Computed values

compound & system & method & remark & result \\
\hline
F-doped silicon oxide (SiOF) with 7 at.% F (amorphous Si$_{36}$F$_{8}$O$_{68}$ model) & one Xe atom, TS geometry at one supercell's bottleneck, ringed by 11 Si and 11 O atoms and centred 2.09 Å from the nearest atom of the empty host, with a closest Xe–O contact of 2.99 Å & r2SCAN+rVV10 & the glass is a bond-switching model & rigid-host harmonic ω$_{max}$ of the guest 130 cm⁻¹; guest harm. vib. freq. (2nd highest, glass fixed) 80 cm⁻¹ \\
densified a-SiO$_{2}$ & one H2O molecule, lowest-energy interstitial site of one cell, centre 2.06 Å from the nearest pristine host atom, shortest contact with the host H···O 1.47 Å, static configuration & r2SCAN+rVV10 & the glass is a bond-switching model & rigid-host harmonic ω$_{max}$ of the guest 3340 cm⁻¹; guest harm. vib. freq. (2nd highest, glass fixed) 3060 cm⁻¹; harmonic vibrational frequency of the guest's 3rd highest mode with the glass atoms frozen 1580 cm⁻¹; 4th highest harmonic normal-mode frequency of the gas species with the glass network fixed 1030 cm⁻¹; 5th highest harmonic normal-mode frequency of the gas species with the glass network fixed 890 cm⁻¹; 6th highest harmonic normal-mode frequency of the gas species with the glass network fixed 680 cm⁻¹ \\
borophosphosilicate glass with three B and two P to 14 Si (modelled as Si28B6P4O75) & one Cl2 molecule, at one cell's lowest site, centred 2.73 Å from the nearest atom of the undisturbed glass, closest contact Cl to O 2.93 Å, at rest & r2SCAN+rVV10 & the glass is a bond-switching model & rigid-host harmonic ω$_{max}$ of the guest 550 cm⁻¹; guest harm. vib. freq. (2nd highest, glass fixed) 150 cm⁻¹; harmonic vibrational frequency of the guest's 3rd highest mode with the glass atoms frozen 130 cm⁻¹; 4th highest harmonic normal-mode frequency of the gas species with the glass network fixed 90 cm⁻¹; 5th highest harmonic normal-mode frequency of the gas species with the glass network fixed 60 cm⁻¹; 6th highest harmonic normal-mode frequency of the gas species with the glass network fixed 40 cm⁻¹ \\
amorphous carbon-doped silicon oxide (SiCOH) with a methyl/Si molar ratio of unity (represented by Si$_{22}$C$_{22}$O$_{33}$H$_{66}$) & one NH3 molecule, at the transition state in the bottleneck of one cell, centered 2.1 Å from the nearest atom of the unperturbed glass, shortest contact H···H 2.14 Å & r2SCAN+rVV10 & the glass is a bond-switching model; the gas only turns or shifts at the saddle; one of the path's saddles is unconfirmed, so the barrier may be too low; a lower path may be missing & rigid-host harmonic ω$_{max}$ of the guest 3570 cm⁻¹; guest harm. vib. freq. (2nd highest, glass fixed) 3560 cm⁻¹; harmonic vibrational frequency of the guest's 3rd highest mode with the glass atoms frozen 3440 cm⁻¹; 4th highest harmonic normal-mode frequency of the gas species with the glass network fixed 1650 cm⁻¹; 5th highest harmonic normal-mode frequency of the gas species with the glass network fixed 1630 cm⁻¹; 6th highest harmonic normal-mode frequency of the gas species with the glass network fixed 1060 cm⁻¹ \\
hydrogenated amorphous carbon (a-C:H) with 36% H (modelled as C96H54) & one Ne atom, at one cell's lowest site, centred 2.71 Å from the nearest atom of the undisturbed glass, closest contact Ne to H 2.72 Å, at rest & r2SCAN+rVV10 & the glass is a bond-switching model & rigid-host harmonic ω$_{max}$ of the guest 50 cm⁻¹; guest harm. vib. freq. (2nd highest, glass fixed) 30 cm⁻¹ \\
Si$_{4}$O$_{5}$N$_{2}$ (amorphous) & one HF molecule, lowest-energy interstitial site of one cell, centre 2.6 Å from the nearest pristine host atom, shortest contact with the host H···N 1.62 Å, static configuration & r2SCAN+rVV10 & a learned potential made the glass; for the intact gas, which may also react with the glass & rigid-host harmonic ω$_{max}$ of the guest 2760 cm⁻¹; guest harm. vib. freq. (2nd highest, glass fixed) 1040 cm⁻¹; harmonic vibrational frequency of the guest's 3rd highest mode with the glass atoms frozen 920 cm⁻¹; 4th highest harmonic normal-mode frequency of the gas species with the glass network fixed 240 cm⁻¹; 5th highest harmonic normal-mode frequency of the gas species with the glass network fixed 190 cm⁻¹; 6th highest harmonic normal-mode frequency of the gas species with the glass network fixed 80 cm⁻¹ \\
a-SiCN:H with 21 at.% H (modeled as Si$_{46}$N$_{32}$C$_{26}$H$_{28}$) & one Ar atom, lowest-energy interstitial site of one cell, centre 2.22 Å from the nearest pristine host atom, shortest contact with the host Ar···H 2.26 Å, static configuration & r2SCAN+rVV10 & the glass is a bond-switching model & rigid-host harmonic ω$_{max}$ of the guest 160 cm⁻¹; guest harm. vib. freq. (2nd highest, glass fixed) 140 cm⁻¹; harmonic vibrational frequency of the guest's 3rd highest mode with the glass atoms frozen 90 cm⁻¹ \\
amorphous silicon nitride with 20 at.% incorporated H (SiN:H, simulated as Si$_{44}$N$_{62}$H$_{26}$) & one CH4 molecule, at one cell's bottleneck, in a ring of 6 Si and 6 N atoms, centred 1.77 Å from the nearest atom of the undisturbed glass, closest contact H to H 1.62 Å, at the transition state & r2SCAN+rVV10 & the glass is a bond-switching model & 7th highest harmonic normal-mode frequency of the gas species with the glass network fixed 1410 cm⁻¹; 8th highest harmonic normal-mode frequency of the gas species with the glass network fixed 1290 cm⁻¹; 9th highest harmonic normal-mode frequency of the gas species with the glass network fixed 1260 cm⁻¹; 10th highest harmonic normal-mode frequency of the gas species with the glass network fixed 750 cm⁻¹; 11th highest harmonic normal-mode frequency of the gas species with the glass network fixed 700 cm⁻¹; 12th highest harmonic normal-mode frequency of the gas species with the glass network fixed 510 cm⁻¹ \\
silicon oxycarbide (amorphous, 9 at% C, 0 at% H, model formula Si$_{42}$C$_{10}$O$_{64}$) & one triplet O2 molecule, at rest in the deepest energy well of a single cell, centered 3.08 Å from the closest atom of the undisturbed matrix, with a closest O–O contact of 3.04 Å & r2SCAN+rVV10 & the glass is a bond-switching model; the search can miss sites where the gas takes an electron or reacts & rigid-host harmonic ω$_{max}$ of the guest 1640 cm⁻¹; guest harm. vib. freq. (2nd highest, glass fixed) 110 cm⁻¹; harmonic vibrational frequency of the guest's 3rd highest mode with the glass atoms frozen 90 cm⁻¹; 4th highest harmonic normal-mode frequency of the gas species with the glass network fixed 70 cm⁻¹; 5th highest harmonic normal-mode frequency of the gas species with the glass network fixed 40 cm⁻¹ \\
amorphous Si2N2O & one triplet O2 molecule, at one cell's lowest site, centred 2.62 Å from the nearest atom of the undisturbed glass, closest contact O to O 2.67 Å, at rest & r2SCAN+rVV10 & a learned potential made the glass; the search can miss sites where the gas takes an electron or reacts & rigid-host harmonic ω$_{max}$ of the guest 1610 cm⁻¹; guest harm. vib. freq. (2nd highest, glass fixed) 210 cm⁻¹; harmonic vibrational frequency of the guest's 3rd highest mode with the glass atoms frozen 170 cm⁻¹; 4th highest harmonic normal-mode frequency of the gas species with the glass network fixed 140 cm⁻¹; 5th highest harmonic normal-mode frequency of the gas species with the glass network fixed 100 cm⁻¹; 6th highest harmonic normal-mode frequency of the gas species with the glass network fixed 100 cm⁻¹ \\
SiBCN glass (H atomic fraction 8%, model stoichiometry Si$_{28}$B$_{24}$N$_{54}$C$_{8}$H$_{10}$) & one CO molecule, TS at the diffusion bottleneck of one supercell, ring containing 8 Si, 3 B and 11 N, centred 2 Å from the nearest atom of the undistorted network, closest approach O···H 2.20 Å & r2SCAN+rVV10 & the glass is a bond-switching model; for the intact gas, which may also react with the glass & rigid-host harmonic ω$_{max}$ of the guest 2140 cm⁻¹; guest harm. vib. freq. (2nd highest, glass fixed) 330 cm⁻¹; harmonic vibrational frequency of the guest's 3rd highest mode with the glass atoms frozen 230 cm⁻¹; 4th highest harmonic normal-mode frequency of the gas species with the glass network fixed 200 cm⁻¹; 5th highest harmonic normal-mode frequency of the gas species with the glass network fixed 170 cm⁻¹ \\
hydrogenated a-SiC containing 42 atom % H (Si$_{40}$C$_{44}$H$_{60}$ supercell) & one triplet O2 molecule, TS geometry at one supercell's bottleneck, centred 1.66 Å from the nearest atom of the empty host, with a closest O–H contact of 1.99 Å & r2SCAN+rVV10 & the glass is a bond-switching model; the search can miss sites where the gas takes an electron or reacts & rigid-host harmonic ω$_{max}$ of the guest 1580 cm⁻¹; guest harm. vib. freq. (2nd highest, glass fixed) 260 cm⁻¹; harmonic vibrational frequency of the guest's 3rd highest mode with the glass atoms frozen 200 cm⁻¹; 4th highest harmonic normal-mode frequency of the gas species with the glass network fixed 170 cm⁻¹; 5th highest harmonic normal-mode frequency of the gas species with the glass network fixed 130 cm⁻¹ \\